Calculations on Zr_Nb in Li2BiNbO6 [R-3] (1 in every 4 substituted) with r2SCAN yield a net magnetic moment of the simulation cell (spin only) of 1 μ_B and a largest atomic spin magnetic moment of 0.062 μ_B. Calculations on Zn_Cu in TiCuAl3 [P3m1] (1 in every 6 substituted) with PBEsol yield a lattice constant a of 4.181 Å, a c-axis length of 5.413 Å, an average of the 11 shortest interatomic distances from the doping site of 2.696 Å and a change in cell volume per atom of 0.836 %. With r2SCAN, we obtain for CsBiRe2O8 [P-3m1] a D(E) averaged from about 0.4 eV below to about 0.4 eV above E_F of 0.478 states/eV per atom. With r2SCAN, we obtain for Hg_In in In2Al2As3P [Fmm2] (with 10% mercury) (remark: doubtful) a net magnetic moment of the simulation cell (spin only) of 0.500 μ_B and a largest atomic spin magnetic moment of 0.064 μ_B. Calculations on LaAl2Pb2 [P-3m1] with PBE yield a D(E) averaged from about 0.4 eV below to about 0.4 eV above E_F of 0.486 states/eV per atom. Calculations on the (111) surface plane of CaF2-type NiSi2 (6.3 Å slab) with AM05 (remark: doubtful: it includes the strain energy of another functional's geometry) yield an E_surf of 1.22 J/m2. With MACE-MPA-0 (machine-learned potential), we obtain for HfMoN2 [P-6m2] a B_0 of 280 GPa. Calculations on In2Ga4P3As3 [Cm] with revPBE yield a harmonic average of the effective mass of holes over crystal directions of 0.150 m₀. Calculations on Al_Si (next to 6 Li, 1 Si and 3 Zn) in Li2ZnSi3 [Cm] (1 in every 12 substituted) with PBE yield a lattice constant a of 7.042 Å, a b of 4.080 Å, a c-axis length of 6.626 Å, an average of the 10 shortest interatomic distances from the doping site of 2.667 Å and a change in cell volume per atom of 1.322 %. Calculations on the (100) surface plane of Sc4AlN5 [C2/m] (18.0 Å slab) with PBEsol yield a calculated E_gap of 0.00 eV. Calculations on the (0001) surface of hcp Pb [P63/mmc] (11.7 Å film) with PBE yield an E_surf of 0.23 J/m2. Measurements on Pb (fcc, Fm-3m) find a mean surface energy of 0.56 J/m². With PBEsol0, we obtain for ScGa2Al3N6 [C2/m] a calculated widest DOS gap near the Fermi level E_F of 4.777 eV and a calculated highest occupied to lowest unoccupied eigenvalue gap of 4.777 eV. With PBE, we obtain for F_O (site 1 of 3) in Ta2O5 [Cmmm] (1 in every 20 substituted) (remark: doubtful) a substitution energy E_sub of -0.21 eV. Calculations on the (010) surface of InGaN2 [Pmc21] (11.8 Å film) with HSE06@PBE yield an electron affinity χ of 4.56 eV. With HSE06, we obtain for the (11-20) surface plane of LiSbO3 [R-3] (5.2 Å slab) an electron affinity χ of 4.55 eV. With PBE, we obtain for MgCd3SnSiO8 [R3m] (remark: doubtful: it includes the strain energy of another functional's geometry) a ΔH_f of -1.67 eV/atom. With rev-vdW-DF2, we obtain for a freestanding sheet of hexagonal MoTe2 (3-layer slab) an electron band mass of 0.52 m₀. With r2SCAN, we obtain for As_Te (site 1 of 2) in CsTe2O6 [R-3m] (1 in every 8 substituted) a D(E) averaged from about 0.4 eV below to about 0.4 eV above E_F of 0.070 states/eV per atom. With r²SCAN+D3(BJ), we obtain for a freestanding sheet of WMoS2Se2 [Pm] (3-layer slab) an electron affinity χ of 4.12 eV. With r²SCAN+D3(BJ)-ATM, we obtain for the (11-20) surface plane of Cu2AlGaO4 [P-3m1] (7.4 Å slab) an electron affinity χ of 3.42 eV. Calculations on the (010) surface plane of Mg2Zn4S3Te3 [Cm] (18.5 Å slab) with HSE06@PBE yield a calculated lowest direct bandgap of 2.167 eV. With LDA, we obtain for the (11-20) surface plane of NiCuIn [P3m1] (4.2 Å slab) a workfunction of 4.73 eV. Calculations on a neutral Cd vacancy in Li4PdCdIn2 [R3m] (32-atom cell, from the pure elements) with LAK (remark: doubtful: it includes the strain energy of another functional's geometry) yield a formation energy E_f of 0.70 eV. Calculations on t-HfO2 with HSE06@PBE yield a calculated lowest direct bandgap of 6.549 eV. In experiments on HfO2 (phase not stated), the smallest direct gap is 5.9 eV.